Simulation summary

At the CCSD(T)//ωB97X-D3(BJ) level, the gas-phase ion-pair formation e⁻ + TiCp(OH) → TiCp⁺ + OH⁻ + e⁻ (remark: not checked against measurements) shows a reaction threshold energy from thermochemistry at 0 K of 9.42 eV.

At the r2SCAN-D4//ωB97X-D3(BJ) level, the gas-phase dissociative electron attachment e⁻ + NbF2Cl3 → NbFCl3⁻ + F (remark: not checked against measurements) shows a reaction threshold energy from thermochemistry at 0 K of 2.86 eV.

At the CCSD(T)//ωB97X-D3(BJ) level, the gas-phase reaction e + AsN → N⁺ + As + 2e (parent molecule: arsenic mononitride) shows a reaction threshold energy from thermochemistry at 0 K of 19.25 eV.

At the CCSD(T)//ωB97X-D3(BJ) level, the gas-phase dissociative ionization e⁻ + GeMe2Br → GeMe2⁺ + Br + 2 e⁻ (remark: not checked against measurements) shows a reaction threshold energy from thermochemistry at 0 K of 10.46 eV.

At the B2GP-PLYP-D3(BJ)//ωB97X-D3(BJ) level, the reaction W(PF$_3$)$_3$(g) + e⁻ → W(PF$_3$)$_2$⁻(g) + PF$_3$(g) (remark: not checked against measurements) shows a reaction threshold energy from thermochemistry at 0 K of 1.03 eV.

At the B2GP-PLYP-D3(BJ)//ωB97X-D3(BJ) level, the reaction CH$_2$NH$_2$(g) + e⁻ → NH$_2$⁻(g) + CH$_2$(g) (parent molecule: aminomethyl radical) (remark: not checked against measurements) shows a reaction threshold energy from thermochemistry at 0 K of 3.66 eV.

According to PBE0-D3(BJ)//ωB97X-D3(BJ), the gas-phase ion-pair formation e⁻ + Ti(NCO)(OMe)3 → Ti(NCO)(OMe)2⁺ + OCH3⁻ + e⁻ (remark: not checked against measurements) has a reaction threshold energy from thermochemistry at 0 K of 9.69 eV.

According to ωB97M-V//ωB97X-D3(BJ), the gas-phase DEA reaction RuO$_2$Br + e⁻ → RuOBr⁻ + O (remark: not checked against measurements; unsure, as CCSD(T) disagrees) has a reaction threshold energy from thermochemistry at 0 K of 2.05 eV.

According to r2SCAN-D4//ωB97X-D3(BJ), the gas-phase DEA reaction WCl$_5$(NH$_2$) + e⁻ → WCl$_4$(NH$_2$) + Cl⁻ (remark: not checked against measurements) has a reaction threshold energy from thermochemistry at 0 K of -1.37 eV.

At the PBE0-D3(BJ)//ωB97X-D3(BJ) level, the gas-phase dissociative ionization e⁻ + Ni(MeCp)H → Ni(MeCp)⁺ + H + 2 e⁻ (remark: not checked against measurements; a ground state's spin is unsure) shows a reaction threshold energy from thermochemistry at 0 K of 9.41 eV.

At the PBE0-D3(BJ)//ωB97X-D3(BJ) level, the gas-phase dissociative electron attachment e⁻ + Nb(NtBu)H3 → NbH3 + NtBu⁻ (remark: not checked against measurements; a structure keeps a stray imaginary mode) shows a reaction threshold energy from thermochemistry at 0 K of 5.57 eV.

According to B2GP-PLYP-D3(BJ)//ωB97X-D3(BJ), ion-pair production in the gas phase (e + SiH(CF$_3$) → SiH⁺ + CF$_3$⁻ + e) (remark: not checked against measurements) has a reaction threshold energy from thermochemistry at 0 K of 9.15 eV.

According to r2SCAN-D4//ωB97X-D3(BJ), the formation of the ZrCl$_2$(OSiH$_3$)⁺/Cl⁻ ion pair in electron collisions with free ZrCl$_3$(OSiH$_3$) molecules (remark: not checked against measurements) has a reaction threshold energy from thermochemistry at 0 K of 8.69 eV.

According to B2GP-PLYP-D3(BJ)//ωB97X-D3(BJ), the gas-phase dissociative ionization e⁻ + ZrCl2(NMe2)2 → ZrCl(NMe2)2⁺ + Cl + 2 e⁻ (remark: not checked against measurements) has a reaction threshold energy from thermochemistry at 0 K of 11.14 eV.

At the B2GP-PLYP-D3(BJ)//ωB97X-D3(BJ) level, the gas-phase dissociative ionization e⁻ + HfCl3(OCH2CF3) → HfCl3⁺ + OCH2CF3 + 2 e⁻ (remark: not checked against measurements) shows a reaction threshold energy from thermochemistry at 0 K of 13.25 eV.

According to ωB97M-V//ωB97X-D3(BJ), the gas-phase DI channel e⁻ + FSO3H → 2e⁻ + OSFO2⁺ + H (parent molecule: fluorosulfonic acid) (remark: not checked against measurements) has a reaction threshold energy from thermochemistry at 0 K of 17.35 eV.